Computed values

the reaction SiH3SiH2SiH2* → SiH2SiH2* + SiH3* on Co/Si-terminated CoSi2(110) by harmonic transition-state theory on optB88-vdW//rev-vdW-DF2 (remark: the same calculation in rev-vdW-DF2 missed its lab check on barriers; a bond is so stretched that an adsorbate may be little more than its pieces; the barrier may be far too high, as the path may not begin at the reactant's lowest pose; no saddle, as the path falls straight to the products) -> log10 of the forward rate constant in s⁻¹ (200 °C) 7.5, log10 of the forward rate constant in s⁻¹ (300 °C) 8.3, log10 of the forward rate constant in s⁻¹ (400 °C) 8.9
surface reaction HCOOH* → COOH* + H* over Ir(111) at a Me-amd coverage of 2.5 per nm², 1.61 nm² cell, Me-amd: N,N'-dimethylacetamidinate by r²SCAN+rVV10//rev-vdW-DF2 (remark: the same calculation in rev-vdW-DF2 missed its lab check on clean surfaces' barriers; it binds differently on the clean surface; the clean surface's cell may differ in width) -> energy of the transition state less that on the clean surface, both relative to the gas -0.02 eV
zirconium trialuminide (I4/mmm), freestanding 0.42 nm (110) film, D0₂₃, 3 atomic layers, symmetric Al termination by PBEsol on rescaled r²SCAN geometries (remark: partly reconstructed from the ideal cut) -> density of states at the Fermi level 0.371 states/(eV atom)
4H-silicon carbide (P63mc), chlorine–titanium complex (Cl_C–Ti_Si), 4H polytype, charge +3, on the C site with 4 Si at 1.89 Å and the Si site with 4 C at 1.88 to 1.89 Å, atom: C with 3 Si at 1.85 to 1.89 Å and 1 Ti at 1.96 Å, 2.0 Å from the defect by PBEsol ΔSCF on r²SCAN geometries (remark: such values missed their lab check) -> core-level C 1s binding-energy shift (relative to the same site in the perfect crystal) 0.64 eV, core-level C 1s binding-energy shift (relative to the mean over C's sites in the perfect crystal) 0.61 eV
the third transition state in the aqueous cleavage of the Ta-O bond of TaO(OH)2-OTaO(OH)2 (a cluster model of Ta2O5) by HF2⁻, 1 further explicit water, etchant at 1 mol/L, a path on which the metal first binds the new group; at this point: Ta-O breaks by ωB97M-V/SMD//B3LYP-D4 -> Ta-O Wiberg bond order (bond to the leaving group) 0.04, intrinsic atomic orbital charge on the central Ta 2.00 e, intrinsic atomic orbital charge on the leaving O -0.81 e
amorphous oxide with a metal composition of In:Ga:Zn = 5:1:6, In atom (bonded to 5 O; 3.58 Å from the defect) at two interstitial H from a split H2 (charge 0; as one H on metal and a hydroxyl; the metals nearest to either H are Zn at 1.7 Å, Zn at 1.8 Å, In at 2.7 Å, Zn at 2.7 Å and Zn at 2.7 Å) by LAK on r²SCAN geometries (remark: such values missed their lab check, which had only other elements; a learned potential made the glass) -> quadrupole coupling C_Q of ¹¹⁵In -126 MHz
splitting of surface-bound SiHCl2 into surface-bound SiHCl and one chlorine adatom on the silicon/titanium-terminated (131) face of C54 TiSi2 (a-axis shortest, c-axis longest) by rev-vdW-DF2 (remark: this method missed its lab check; no saddle, as the path falls straight to the products; the top lies below the separated reactants or products) -> energy of the proposed path's top above the adsorbed reactant -0.05 eV
pristine W(110) surface, reaction OH* → O* + H* (ligand's decomposition on a metal; following H2O → OH* + H), 1.13 nm² surface cell by RPBE//r²SCAN+rVV10 (remark: not checked against measurements) -> activation barrier 0.51 eV, reverse barrier 1.72 eV
amorphous In-Ga oxide (In:Ga = 2:1), O atom (neighbours Ga at 1.88 Å (which has 4 O), Ga at 1.91 Å (4 O), In at 2.30 Å (6 O), In at 2.34 Å (6 O); 3.99 Å from the defect) at an O vacancy holding one H (charge +1; as H on metal; the missing O was bonded to 3 In and 1 Ga; nearest metals In at 2.2 Å, In at 2.2 Å, In at 2.2 Å, Ga at 2.3 Å and Ga at 4.0 Å) by HSE06 on r²SCAN geometries (remark: such values missed their lab check; a learned potential made the glass) -> quadrupole coupling C_Q of ¹⁷O -4.05 MHz, field-gradient asymmetry η 0.22
platinum dialuminide (Fm-3m), fluorite lattice, [100] tensile loading under constant 8 GPa hydrostatic confinement, all other strains free to relax, stress and strain as increments from the hydrostatic preload by r²SCAN -> transverse strain (along [010], at 1% tensile strain) -0.4 %, transverse strain (along [010], at 2.5% tensile strain) -1.0 %, transverse strain (along [010], at 5% tensile strain) -2.0 %, transverse strain (along [010], at 7.5% tensile strain) -2.9 %
rutile titanium dioxide (P42/mnm), fluorine–fluorine complex (F_O–F_O), charge +1, spin 1/2, about C1 symmetry, nucleus: O with 3 Ti at 1.86 to 2.02 Å, 2.02 Å from the atom with the most spin by r²SCAN on HSE06 geometries (remark: this charge is never the stable one; in a test radical the isotropic part was over 25% off the all-electron value) -> isotropic ¹⁷O hyperfine coupling a 3.96 MHz, axial ¹⁷O hyperfine coupling b (A∥ = a + 2b) -1.88 MHz
wurtzite GaN co-doped with Sr (25% of cation sites) and Zr (25% of cation sites), zero external stress, single Ga24Sr12Zr12N48 SQS cell, lowest-lying free (unconstrained) switching path found, 48-f.u. cell by r²SCAN+rVV10 -> volume per cation site (at the transition state) 28.93 Å³, c/a ratio (at the transition state) 1.550, calculated band gap (at the transition state) 1.5 eV
reaction TiCl4* → TiCl3* + Cl* on Al-terminated γ-TiAl(110) precovered with 8.8 Cl per nm², surface cell area 1.37 nm² by RPBE//rev-vdW-DF2 (remark: the layer has a lower arrangement that the search missed; the surface itself rearranges; the layer rearranges into a higher form than its reference, and a lower one may exist; the search may have missed a lower arrangement of the layer; may include a further rebuilding of the surface; the layer is metastable; only an estimate, as no saddle converged; it binds differently on the clean surface) -> energy of the transition state less that on the clean surface, both relative to the gas 5.56 eV
LaCl3(10-10) facet, reaction La* + 3 Cl* + en(g) → La vacancy + LaCl3(en)(g) (en = ethylenediamine) at a top La atom (originally bonded to 8 Cl), 1.96 nm² surface cell by HSE06-D3(BJ)//r²SCAN+rVV10 (remark: not checked against measurements) -> overall reaction energy per atom removed 2.98 eV
CH3 adsorbed on the Al(CH3)-precovered (3.2 nm⁻²), Al/Ni-terminated NiAl(110) surface, surface cell area 0.94 nm² by optB88-vdW//rev-vdW-DF2 (remark: the same calculation in rev-vdW-DF2 missed its lab check on clean surfaces) -> adsorption energy (negative if bound) -1.66 eV, change in adsorption energy from the clean surface (positive if weaker) -0.07 eV
amorphous Ga-Zn oxide (Ga:Zn = 1:1), H atom (neighbours Ga at 1.59 Å (which has 4 O), Zn at 1.81 Å (3 O); nearest O at 2.74 and 2.75 Å; H at 2.20 Å) at an O vacancy holding two H (charge 0; as two H on metals; the missing O was bonded to 2 Ga and 1 Zn; nearest metals Ga at 1.8 Å, Ga at 2.1 Å, Zn at 2.1 Å, Ga at 3.5 Å and Zn at 3.7 Å) by LAK on r²SCAN geometries (remark: such values missed their lab check, which had only other elements; a learned potential made the glass) -> quadrupole coupling C_Q of ²H 0.100 MHz, field-gradient asymmetry η 0.05
Sc impurity at the bcc-Mo Σ19(116)[1-10] STGB, areal solute density 1/0.61 nm⁻² by GGA-PBEsol (remark: only its sign in r2SCAN was checked against measurements) -> Rice-Wang change in the work of separation per solute atom (negative if embrittling) (solute at its most stable site on either fracture surface) -0.47 eV
clean β-Si3N4(0001) surface, N atom (bonded to 2 C and Zr) of intact adsorbed Zr(NMe2)4, areal coverage of 0.67 per square nanometer by r²SCAN ΔSCF on r²SCAN+rVV10 geometries (remark: not checked against measurements; the surface is metastable, as it has a lower form; partly dissociated, with a bond stretched by over 18%) -> core-level N 1s binding-energy shift (relative to N bonded to 2 C and Zr in gaseous Zr(NMe2)4) 0.56 eV, initial-state part of the N 1s shift (relative to N bonded to 2 C and Zr in gaseous Zr(NMe2)4) 1.66 eV, final-state (screening) part of the N 1s shift (relative to N bonded to 2 C and Zr in gaseous Zr(NMe2)4) -1.10 eV
amorphous oxide with a metal composition of In:Ga:Zn = 3:2:1, O atom (neighbours Ga at 1.81 Å (which has 4 O), Zn at 2.06 Å (5 O), In at 2.23 Å (6 O), In at 2.31 Å (6 O); 2.72 Å from the defect) at an O vacancy (charge +2; the missing O was bonded to 1 In, 2 Ga and 1 Zn; nearest metals Zn at 2.4 Å, Ga at 2.5 Å, In at 2.8 Å, Ga at 2.9 Å and Ga at 3.5 Å) by r²SCAN (remark: not checked against measurements; a learned potential made the glass; without the cell's charged background, about 0.2 eV higher per unit of positive charge; with the core hole its sign may differ) -> initial-state O 1s binding-energy shift (relative to its element's mean in the defect-free film) 0.67 eV, initial-state O 1s binding-energy shift (relative to the same atom without the defect) 0.52 eV
single Nb vacancy on NbSi2(11-20) (C40 phase, Nb/Si termination), without reconstruction, thermodynamically most stable termination by r²SCAN (remark: not checked against measurements; a lower path may exist; may not be converged with the cell's size; this ideal face wouldn't be stable in equilibrium) -> Vineyard attempt frequency (across [001]) 570 THz, magnitude of the saddle's imaginary frequency (across [001]) 2.1 THz
the reaction Ta(CH3)3Cl2* + Al* → Ta(CH3)3Cl* + AlCl* on Al-terminated Al3Ta(110) precovered with 17.2 Al per nm², 1.4 nm² cell by r²SCAN+rVV10//rev-vdW-DF2 (remark: the same calculation in rev-vdW-DF2 missed its lab check on clean surfaces' barriers; a lower path, on which other bonds change too, may exist; the clean surface's value is doubtful; it binds differently on the clean surface) -> energy of the transition state less that on the clean surface, both relative to the gas 0.56 eV
Rh_6 cluster on the bare (0001) surface of hexagonal La2O3, most stable structure located, not reacted with the substrate by r²SCAN+rVV10 (remark: this method missed its lab check) -> binding energy per atom against isolated adatoms (positive if bound) 1.47 eV, energy to detach one atom as an isolated adatom 2.21 eV, energy per atom relative to the bulk metal 1.91 eV, binding energy per atom against free atoms (positive if bound) 3.88 eV, energy to split into adsorbed clusters of 4 and 2 atoms 3.42 eV, energy to split into adsorbed clusters of 3 and 3 atoms 3.55 eV
wurtzite gallium nitride, interstitial rhodium, charge +1, spin 1, about C3v symmetry, nucleus: Ga with 4 N at 1.84 to 2.13 Å and 1 Rh at 2.30 Å, 2.3 Å from the atom with the most spin, mean of 3 alike by PBEsol on HSE06 geometries (remark: the isotropic part lacks core polarization) -> isotropic ⁶⁹Ga hyperfine coupling a -28.3 MHz, axial ⁶⁹Ga hyperfine coupling b (A∥ = a + 2b) 1.23 MHz
vanadium aluminum carbide (P63/mmc), molybdenum-on-aluminum substitution by r²SCAN -> magnetic moment of Mo 0 μB, relaxation volume 1.5 Å³, shortest Mo-V distance 2.72 Å, shortest Mo-Al distance 2.85 Å